DFT results

* F-43m phase of GaAs with Be-for-Ga substitution at 6.25% of the Ga positions (doping level 1.4×10²¹ cm⁻³), neutral dopants in a periodic supercell, lattice constants fixed at the undoped r2SCAN values, -43m site symmetry: r2SCAN (remark: not checked against measurements) average Be nearest-neighbor distance 2.301 Å, Be displacement from the substitutional site 0.00 Å, ⟨dNN⟩ of the replaced atom in the pure host 2.454 Å
* F-43m phase of InAs with Be-for-In substitution at 6.25% of the In positions (doping level 1.1×10²¹ cm⁻³), periodically repeated neutral dopants, r2SCAN+rVV10 lattice constants of the pristine host, site symmetry -43m: r2SCAN (remark: not checked against measurements) average Be nearest-neighbor distance 2.338 Å, Be displacement from the substitutional site 0.00 Å, ⟨dNN⟩ of the replaced atom in the pure host 2.634 Å